Calculated properties

Formula & System & Method & Remark & Result \\
\hline
(0001) surface of α-Al2O3 with 7.3 HF per nm² adsorbed on the clean surface & periodic surface cell, 1.37 nm² in area & r2SCAN+rVV10 & a rebuilt layer, which a real surface needn't reach & mean Bader charge before the modification (surface Al bonded to 1 F of the added atoms) 2.58 e; mean Bader charge after the modification (surface Al bonded to 1 F of the added atoms) 2.60 e; mean length of the intact back bonds to O before the modification (surface Al bonded to 1 F of the added atoms) 1.835 Å; mean length of the intact back bonds to O after the modification (surface Al bonded to 1 F of the added atoms) 1.846 Å \\
GaN(0001) with 75% of the surface Ga atoms terminated by OH and 25% by H2O, after adsorption of 5.7 HF/nm² & periodic surface cell, 1.05 nm² in area & r2SCAN+rVV10 & a rebuilt layer, which a real surface needn't reach; the polar slab has an unscreened field; the starting surface has a lower form & mean Bader charge before the modification (surface Ga bonded to 1 F of the added atoms) 1.72 e; mean Bader charge after the modification (surface Ga bonded to 1 F of the added atoms) 1.79 e; mean length of the intact back bonds to N before the modification (surface Ga bonded to 1 F of the added atoms) 1.948 Å; mean length of the intact back bonds to N after the modification (surface Ga bonded to 1 F of the added atoms) 1.941 Å \\